DFT results

## Ti(cyclo[CCHCHCHCH])Cp adsorbed on Al-terminated Al3Ti(110)
rev-vdW-DF2 results
shortest bond from adsorbate Ti to surface Al: 2.78 Å
shortest bond from adsorbate Ti to surface Ti: 2.81 Å
shortest bond from adsorbate C to surface Al: 2.06 Å
longest Ti-C bond length within the adsorbate: 2.44 Å
longest C-C bond length within the adsorbate: 1.48 Å

## Ti(C₂H₄)Br₃ adsorbate on Al-terminated γ-TiAl (110)
rev-vdW-DF2 results
shortest bond from adsorbate Ti to surface Al: 2.71 Å
shortest bond from adsorbate Ti to surface Ti: 2.76 Å
shortest bond from adsorbate Br to surface Al: 2.49 Å
shortest bond from adsorbate C to surface Al: 2.05 Å
longest Ti-Br bond length within the adsorbate: 2.69 Å
Ti-C bond length within the adsorbate: 2.39 Å